Relaxed structures from a DFT study of interstitial Be at the 90° Shockley partial in Si (Fd-3m)

They can include metastable forms and reference structures, such as a clean host or a free molecule. Learned potentials proposed many of the starting structures, and made any amorphous part.

The defect in the dipole's cell (BeSi576, charge -1, net moment 0.9 μB), relaxed in r2SCAN:
577
Lattice="18.8433 -18.9121 -0.0004 21.0148 18.9121 -0.0003 0 0 15.3992" pbc="T T T"
Si 16.447 -12.996 0.033
Si 23.077 -12.99 0.041
Si 18.662 -12.207 0.031
Si 25.25 -12.154 0.039
Si 11.924 -9.857 0.025
Si 7.479 -6.653 0.049
Si 9.709 -5.792 0.042
Si 30.707 5.798 0.044
Si 32.94 6.657 0.037
Si 26.253 9.066 0.01
Si 21.788 9.85 -0.002
Si 28.492 9.864 0.035
Si 15.167 12.174 0.027
Si 21.761 12.209 0.029
Si 17.345 12.995 0.029
Si 23.975 13.001 0.04
Si 21.001 -16.152 0.08
Si 16.546 -15.356 0.064
Si 9.703 -3.375 0.063
Si 31.772 -2.876 0.115
Si 5.08 -2.744 0.096
Si 37.948 -0.398 0.128
Si 2.487 0.403 0.148
Si 35.685 0.395 0.15
Si 35.347 2.752 0.069
Si 8.647 2.903 0.129
Si 30.712 3.383 0.063
Si 4.335 3.57 0.091
Si 17.252 15.347 0.071
Si 23.886 15.36 0.076
Si 19.428 16.157 0.074
Si 4.746 -0.389 0.236
Si 31.326 -0.596 0.511
Si 9.1 0.625 0.525
Si 11.364 0.631 1.426
Si 29.08 -0.598 1.511
Si 15.735 -0.402 1.704
Si 26.431 -3.571 1.842
Si 13.147 -3.479 1.826
Si 19.893 -3.543 1.847
Si 28.65 -2.882 1.829
Si 15.443 -2.747 1.828
Si 22.129 -2.734 1.85
Si 22.412 -0.387 1.797
Si 17.989 0.393 1.779
Si 24.679 0.405 1.768
Si 18.277 2.742 1.829
Si 11.776 2.914 1.787
Si 20.51 3.548 1.848
Si 13.99 3.599 1.811
Si 15.289 -9.843 1.924
Si 21.942 -9.84 1.922
Si 28.516 -9.787 1.879
Si 17.52 -9.058 1.917
Si 24.138 -9.029 1.917
Si 30.733 -6.771 1.884
Si 17.553 -6.695 1.881
Si 24.16 -6.685 1.885
Si 13.082 -5.86 1.879
Si 19.784 -5.901 1.88
Si 26.366 -5.91 1.868
Si 24.968 2.752 1.851
Si 27.269 3.481 1.862
Si 14.05 5.939 1.852
Si 20.628 5.903 1.877
Si 27.334 5.863 1.898
Si 16.258 6.702 1.87
Si 22.856 6.705 1.89
Si 9.683 6.808 1.868
Si 16.281 9.046 1.904
Si 22.899 9.066 1.92
Si 11.9 9.822 1.881
Si 18.481 9.846 1.914
Si 25.128 9.857 1.933
Si 18.45 12.198 1.945
Si 17.697 -16.143 1.994
Si 19.893 -15.347 2.001
Si 13.089 -13.019 1.965
Si 19.784 -12.992 1.962
Si 15.315 -12.212 1.955
Si 21.981 -12.194 1.961
Si 10.812 -9.03 1.953
Si 10.827 -6.626 1.957
Si 32.918 -5.975 1.96
Si 6.323 -5.879 1.975
Si 32.865 -3.642 2.021
Si 6.257 -3.508 2.009
Si 35.003 -2.766 2.004
Si 8.476 -2.647 2.023
Si 39.05 0.411 2.033
Si 31.962 2.659 2.012
Si 5.437 2.773 2.028
Si 34.181 3.523 1.991
Si 7.565 3.668 2.039
Si 7.504 6 1.972
Si 29.591 6.629 1.961
Si 29.608 9.033 1.958
Si 25.112 12.224 1.961
Si 20.647 12.998 1.956
Si 20.552 15.354 1.988
Si 22.747 16.152 2.003
Si 1.437 -0.399 2.067
Si 34.666 -0.413 2.116
Si 5.819 0.426 2.185
Si 32.4 0.326 2.343
Si 8.096 -0.308 2.379
Si 12.371 -0.306 3.424
Si 28.108 0.295 3.565
Si 14.661 0.404 3.601
Si 12.026 -2.649 3.742
Si 19.077 -0.403 3.705
Si 25.784 -0.387 3.668
Si 21.33 0.407 3.719
Si 14.994 2.747 3.727
Si 10.771 3.763 3.738
Si 18.636 -9.84 3.847
Si 25.225 -9.811 3.848
Si 14.164 -9.053 3.846
Si 20.85 -9.044 3.843
Si 27.422 -9.029 3.807
Si 14.194 -6.673 3.809
Si 20.881 -6.686 3.809
Si 27.427 -6.705 3.799
Si 29.646 -6.014 3.801
Si 16.446 -5.906 3.801
Si 23.096 -5.878 3.806
Si 29.66 -3.702 3.788
Si 16.547 -3.545 3.759
Si 23.207 -3.522 3.777
Si 18.805 -2.753 3.766
Si 25.433 -2.726 3.767
Si 28.4 2.653 3.778
Si 21.602 2.757 3.765
Si 17.215 3.539 3.756
Si 23.857 3.552 3.772
Si 17.321 5.895 3.792
Si 23.965 5.914 3.807
Si 10.776 6.07 3.781
Si 12.995 6.749 3.783
Si 19.538 6.692 3.803
Si 26.215 6.686 3.817
Si 19.576 9.047 3.832
Si 12.997 9.072 3.807
Si 15.2 9.832 3.835
Si 21.788 9.849 3.846
Si 21.01 -16.148 3.936
Si 16.565 -15.346 3.917
Si 16.458 -12.988 3.885
Si 23.082 -12.984 3.894
Si 18.672 -12.199 3.883
Si 25.255 -12.146 3.891
Si 11.928 -9.854 3.877
Si 7.476 -6.649 3.894
Si 9.707 -5.789 3.893
Si 9.7 -3.373 3.915
Si 5.081 -2.744 3.944
Si 35.372 2.76 3.92
Si 30.735 3.374 3.912
Si 4.341 3.575 3.944
Si 30.719 5.794 3.894
Si 32.949 6.659 3.889
Si 26.253 9.064 3.851
Si 28.49 9.868 3.875
Si 15.177 12.164 3.873
Si 21.764 12.207 3.875
Si 17.356 12.986 3.875
Si 23.977 13 3.889
Si 17.275 15.336 3.908
Si 23.888 15.359 3.922
Si 19.448 16.154 3.918
Si 31.804 -2.859 3.961
Si 38.021 -0.395 3.966
Si 2.517 0.41 3.996
Si 35.79 0.414 3.974
Si 8.644 2.903 3.978
Si 4.763 -0.387 4.085
Si 31.427 -0.564 4.369
Si 9.09 0.624 4.377
Si 11.357 0.629 5.277
Si 29.159 -0.566 5.488
Si 15.739 -0.401 5.548
Si 22.413 -0.385 5.638
Si 17.996 0.392 5.617
Si 24.674 0.411 5.6
Si 11.773 2.912 5.637
Si 28.519 -9.782 5.729
Si 30.734 -6.755 5.739
Si 17.554 -6.695 5.731
Si 24.167 -6.676 5.737
Si 13.081 -5.86 5.729
Si 19.785 -5.9 5.728
Si 26.374 -5.894 5.722
Si 26.455 -3.551 5.705
Si 13.147 -3.479 5.675
Si 19.896 -3.542 5.694
Si 28.681 -2.856 5.714
Si 15.443 -2.746 5.676
Si 22.132 -2.732 5.695
Si 18.283 2.741 5.676
Si 24.956 2.757 5.69
Si 20.517 3.548 5.692
Si 27.244 3.499 5.685
Si 13.989 3.596 5.66
Si 14.051 5.936 5.7
Si 20.63 5.906 5.724
Si 27.325 5.875 5.736
Si 16.257 6.704 5.722
Si 22.861 6.702 5.736
Si 9.685 6.811 5.719
Si 11.9 9.834 5.732
Si 13.098 -13.018 5.818
Si 19.786 -12.99 5.815
Si 15.321 -12.211 5.807
Si 21.983 -12.19 5.813
Si 15.291 -9.842 5.775
Si 21.946 -9.836 5.774
Si 17.521 -9.057 5.768
Si 10.81 -9.03 5.803
Si 24.142 -9.022 5.769
Si 10.827 -6.626 5.807
Si 32.931 -5.989 5.806
Si 6.322 -5.882 5.826
Si 32.9 -3.663 5.845
Si 35.038 -2.788 5.844
Si 34.203 3.524 5.847
Si 7.506 6.002 5.822
Si 29.577 6.65 5.788
Si 16.281 9.049 5.759
Si 29.602 9.046 5.797
Si 22.9 9.064 5.768
Si 18.486 9.835 5.76
Si 25.13 9.852 5.78
Si 18.461 12.182 5.787
Si 25.111 12.221 5.811
Si 20.654 12.993 5.804
Si 20.566 15.347 5.835
Si 17.699 -16.144 5.852
Si 19.894 -15.345 5.856
Si 6.253 -3.51 5.861
Si 8.472 -2.647 5.875
Si 1.471 -0.397 5.912
Si 34.825 -0.424 5.925
Si 39.103 0.418 5.874
Si 31.985 2.673 5.872
Si 5.439 2.774 5.881
Si 7.567 3.669 5.891
Si 22.757 16.151 5.851
Si 5.811 0.426 6.047
Si 8.09 -0.308 6.236
Si 32.616 0.371 6.153
Si 12.374 -0.306 7.272
Si 14.666 0.403 7.448
Si 27.986 0.354 7.404
Si 19.069 -0.405 7.548
Si 25.705 -0.372 7.541
Si 27.427 -6.7 7.65
Si 16.441 -5.91 7.65
Si 16.544 -3.548 7.607
Si 23.197 -3.524 7.626
Si 18.8 -2.755 7.611
Si 25.418 -2.719 7.617
Si 12.026 -2.649 7.591
Si 31.006 -0.651 7.564
Si 21.316 0.409 7.558
Si 14.997 2.747 7.575
Si 28.336 2.694 7.614
Si 21.601 2.758 7.614
Si 17.219 3.537 7.603
Si 23.856 3.553 7.622
Si 10.773 3.763 7.588
Si 17.324 5.894 7.642
Si 10.778 6.069 7.63
Si 12.998 6.745 7.63
Si 16.447 -13.005 7.738
Si 23.082 -12.985 7.744
Si 18.662 -12.208 7.736
Si 25.255 -12.146 7.741
Si 11.923 -9.862 7.727
Si 18.629 -9.849 7.698
Si 25.226 -9.809 7.698
Si 14.158 -9.06 7.695
Si 20.844 -9.048 7.693
Si 27.423 -9.026 7.657
Si 7.476 -6.653 7.746
Si 14.191 -6.678 7.659
Si 20.876 -6.69 7.658
Si 29.645 -6.008 7.665
Si 23.09 -5.878 7.656
Si 9.706 -5.79 7.743
Si 29.691 -3.69 7.666
Si 30.655 3.425 7.709
Si 30.69 5.825 7.715
Si 23.965 5.914 7.658
Si 32.932 6.648 7.733
Si 19.54 6.693 7.654
Si 26.216 6.684 7.669
Si 19.576 9.049 7.687
Si 13.001 9.068 7.651
Si 26.253 9.062 7.702
Si 15.199 9.84 7.691
Si 21.789 9.848 7.697
Si 28.49 9.862 7.727
Si 15.176 12.177 7.735
Si 21.763 12.207 7.73
Si 17.37 12.961 7.716
Si 23.976 12.999 7.741
Si 17.303 15.298 7.744
Si 21.008 -16.151 7.79
Si 16.546 -15.364 7.777
Si 9.7 -3.373 7.764
Si 31.863 -2.864 7.78
Si 5.077 -2.745 7.799
Si 38.09 -0.399 7.802
Si 35.881 0.376 7.827
Si 35.357 2.709 7.781
Si 8.647 2.902 7.828
Si 4.341 3.573 7.796
Si 23.883 15.359 7.778
Si 19.464 16.147 7.764
Si 4.748 -0.389 7.949
Si 2.493 0.404 7.872
Si 9.094 0.623 8.227
Be 32.847 -0.56 8.669
Si 11.362 0.629 9.126
Si 15.741 -0.402 9.398
Si 28.894 -0.425 9.42
Si 19.881 -3.552 9.542
Si 13.148 -3.48 9.524
Si 26.458 -3.534 9.547
Si 15.443 -2.747 9.525
Si 22.111 -2.738 9.541
Si 22.361 -0.386 9.491
Si 17.997 0.392 9.467
Si 24.599 0.419 9.463
Si 18.283 2.74 9.526
Si 11.776 2.912 9.486
Si 20.516 3.548 9.542
Si 13.992 3.595 9.508
Si 14.052 5.935 9.549
Si 15.264 -9.881 9.622
Si 21.944 -9.837 9.622
Si 28.519 -9.787 9.576
Si 17.499 -9.081 9.616
Si 24.141 -9.021 9.617
Si 30.739 -6.779 9.58
Si 17.539 -6.713 9.579
Si 24.165 -6.672 9.585
Si 13.08 -5.86 9.578
Si 19.77 -5.912 9.576
Si 26.373 -5.884 9.57
Si 28.682 -2.798 9.563
Si 24.942 2.759 9.551
Si 27.234 3.503 9.561
Si 20.631 5.905 9.576
Si 27.319 5.877 9.597
Si 16.259 6.702 9.571
Si 22.861 6.702 9.587
Si 9.685 6.807 9.566
Si 16.282 9.047 9.609
Si 22.9 9.064 9.619
Si 11.905 9.816 9.577
Si 18.483 9.841 9.617
Si 25.13 9.852 9.631
Si 17.694 -16.154 9.704
Si 19.89 -15.351 9.707
Si 19.782 -12.996 9.664
Si 15.267 -12.267 9.652
Si 21.98 -12.193 9.662
Si 10.807 -9.032 9.651
Si 10.826 -6.627 9.655
Si 6.322 -5.884 9.677
Si 32.911 -5.949 9.657
Si 32.917 -3.601 9.74
Si 6.253 -3.512 9.712
Si 35.107 -2.851 9.694
Si 8.473 -2.648 9.725
Si 34.761 -0.539 9.657
Si 31.717 2.647 9.685
Si 5.439 2.772 9.731
Si 34.064 3.381 9.676
Si 7.567 3.667 9.741
Si 34.044 5.798 9.657
Si 7.506 5.999 9.671
Si 29.578 6.636 9.652
Si 29.602 9.036 9.653
Si 18.454 12.192 9.654
Si 25.111 12.221 9.662
Si 20.65 12.994 9.661
Si 20.553 15.349 9.697
Si 22.746 16.149 9.711
Si 1.43 -0.403 9.797
Si 39.039 0.4 9.779
Si 31.138 0.334 9.879
Si 5.814 0.425 9.898
Si 8.093 -0.309 10.086
Si 12.377 -0.306 11.122
Si 14.669 0.403 11.298
Si 27.793 0.367 11.338
Si 12.027 -2.649 11.441
Si 19.061 -0.406 11.406
Si 25.579 -0.393 11.409
Si 21.302 0.41 11.424
Si 14.998 2.747 11.426
Si 10.774 3.762 11.437
Si 18.62 -9.858 11.544
Si 25.219 -9.819 11.545
Si 14.155 -9.064 11.542
Si 20.835 -9.058 11.54
Si 27.416 -9.042 11.503
Si 14.19 -6.682 11.505
Si 20.864 -6.7 11.506
Si 27.414 -6.721 11.492
Si 29.634 -6.047 11.491
Si 16.44 -5.913 11.498
Si 23.076 -5.892 11.504
Si 29.647 -3.741 11.48
Si 16.542 -3.55 11.457
Si 23.172 -3.539 11.47
Si 18.798 -2.757 11.463
Si 25.387 -2.746 11.464
Si 28.306 2.688 11.511
Si 21.595 2.758 11.469
Si 17.22 3.536 11.454
Si 23.848 3.558 11.48
Si 17.324 5.893 11.492
Si 23.963 5.917 11.512
Si 10.778 6.068 11.479
Si 12.998 6.742 11.48
Si 19.54 6.692 11.505
Si 26.212 6.69 11.526
Si 19.576 9.049 11.539
Si 13 9.063 11.503
Si 15.195 9.843 11.534
Si 21.789 9.847 11.549
Si 21.007 -16.153 11.638
Si 16.514 -15.378 11.605
Si 16.429 -13.017 11.579
Si 23.079 -12.989 11.593
Si 18.648 -12.219 11.579
Si 25.251 -12.153 11.589
Si 11.92 -9.87 11.57
Si 7.478 -6.654 11.596
Si 9.707 -5.79 11.592
Si 9.702 -3.374 11.614
Si 5.077 -2.747 11.649
Si 35.305 2.714 11.604
Si 30.638 3.412 11.635
Si 4.339 3.57 11.645
Si 30.681 5.815 11.603
Si 32.926 6.637 11.581
Si 26.252 9.066 11.555
Si 28.491 9.861 11.58
Si 15.164 12.18 11.576
Si 21.762 12.206 11.583
Si 17.355 12.969 11.591
Si 23.976 12.997 11.592
Si 17.286 15.309 11.65
Si 23.883 15.356 11.629
Si 19.441 16.153 11.63
Si 31.77 -2.86 11.667
Si 37.893 -0.409 11.672
Si 2.499 0.403 11.723
Si 35.591 0.353 11.67
Si 8.648 2.901 11.678
Si 4.753 -0.391 11.8
Si 31.155 -0.622 12.078
Si 9.098 0.623 12.076
Si 11.364 0.63 12.975
Si 28.951 -0.639 13.074
Si 15.739 -0.402 13.251
Si 17.994 0.391 13.325
Si 24.578 0.423 13.35
Si 11.776 2.913 13.336
Si 28.515 -9.789 13.426
Si 30.73 -6.78 13.426
Si 17.546 -6.702 13.429
Si 24.142 -6.701 13.433
Si 13.082 -5.862 13.426
Si 19.776 -5.907 13.428
Si 26.346 -5.936 13.416
Si 26.394 -3.604 13.392
Si 13.149 -3.481 13.374
Si 19.882 -3.549 13.394
Si 28.603 -2.927 13.38
Si 15.444 -2.747 13.376
Si 22.113 -2.739 13.396
Si 22.347 -0.387 13.362
Si 18.282 2.739 13.378
Si 24.932 2.763 13.412
Si 20.515 3.547 13.397
Si 27.219 3.518 13.434
Si 13.991 3.596 13.359
Si 14.051 5.936 13.401
Si 20.63 5.904 13.428
Si 16.257 6.704 13.419
Si 22.86 6.703 13.441
Si 9.684 6.806 13.416
Si 11.9 9.815 13.426
Si 17.672 -16.155 13.539
Si 19.874 -15.357 13.547
Si 13.076 -13.031 13.511
Si 19.771 -13.002 13.509
Si 15.303 -12.223 13.501
Si 21.97 -12.204 13.509
Si 15.282 -9.851 13.471
Si 21.932 -9.85 13.47
Si 17.512 -9.065 13.465
Si 10.81 -9.035 13.499
Si 24.128 -9.042 13.466
Si 10.828 -6.629 13.503
Si 32.909 -5.973 13.508
Si 6.324 -5.885 13.527
Si 34.159 3.509 13.533
Si 27.315 5.888 13.457
Si 7.505 5.999 13.52
Si 29.574 6.645 13.519
Si 29.601 9.042 13.51
Si 16.279 9.05 13.455
Si 22.9 9.064 13.471
Si 18.483 9.838 13.47
Si 25.13 9.852 13.485
Si 18.451 12.187 13.509
Si 25.113 12.22 13.513
Si 20.644 12.999 13.509
Si 20.552 15.355 13.549
Si 32.853 -3.639 13.574
Si 6.256 -3.513 13.561
Si 34.99 -2.772 13.553
Si 8.475 -2.648 13.574
Si 1.401 -0.403 13.62
Si 38.993 0.397 13.587
Si 31.925 2.673 13.556
Si 5.441 2.772 13.579
Si 7.568 3.667 13.59
Si 22.745 16.151 13.559
Si 34.575 -0.43 13.661
Si 5.821 0.426 13.745
Si 8.098 -0.309 13.935
Si 32.288 0.333 13.868
Si 12.376 -0.307 14.972
Si 28.012 0.316 15.068
Si 14.666 0.403 15.15
Si 25.72 -0.393 15.208
Si 27.416 -6.723 15.345
Si 29.637 -6.046 15.345
Si 16.443 -5.909 15.35
Si 29.64 -3.742 15.323
Si 16.544 -3.547 15.309
Si 23.185 -3.531 15.324
Si 18.801 -2.756 15.317
Si 25.405 -2.739 15.311
Si 12.028 -2.65 15.29
Si 19.059 -0.404 15.266
Si 21.302 0.41 15.291
Si 14.995 2.747 15.277
Si 28.377 2.663 15.32
Si 21.594 2.757 15.325
Si 17.216 3.537 15.304
Si 23.848 3.557 15.341
Si 10.774 3.764 15.287
Si 17.322 5.894 15.34
Si 10.777 6.07 15.33
Si 12.996 6.747 15.331
Si 18.629 -9.847 15.395
Si 25.218 -9.82 15.395
Si 14.161 -9.056 15.394
Si 20.843 -9.051 15.392
Si 27.416 -9.043 15.355
Si 14.192 -6.676 15.357
Si 20.872 -6.693 15.358
Si 23.085 -5.886 15.355
Si 23.962 5.917 15.367
Si 19.538 6.691 15.355
Si 26.213 6.69 15.385
Si 19.576 9.046 15.389
Si 12.997 9.069 15.354
Si 15.196 9.839 15.385
